Computed values

Q: What does HSE06 give for LaAl₃Si (I4mm)?
A: The density of states within about 0.4 eV of the Fermi level is 0.352 states/eV per atom.

Q: What does LDA give for a neutral Cu-on-vanadium antisite (Cu(V)) in VCu₅Al₂ (Pmmm) (32-atom host supercell)?
A: The density of states within about 0.4 eV of the Fermi level is 0.424 states/eV per atom, the spin polarisation near the Fermi level is 4.53 % and the largest spin moment on one atom is 1.364 μB.